Within ωB97M-V//r²SCAN+rVV10, the reaction O-H* + ZrCp(NMe2)3 → O-Zr(C5H5)(NMe2)2* + HNMe2 (ZrCp(NMe2)3 = (cyclopentadienyl)tris(dimethylamido)zirconium) at a full inhibitor layer of (dimethylamino)trimethylsilane (bound by SiMe3(NMe2) + H* → SiC3H9* + C2H7N; 2.5 per nm²), less one molecule per cell, on amorphous HfO2 surface with an OH density of 6.7 nm⁻² (1.19 nm² of surface per supercell) (remark: not checked against measurements; one patch of a glass that a learned potential made) is found to have a ΔE_rxn (separated reactants → adsorbed products) of -1.43 eV.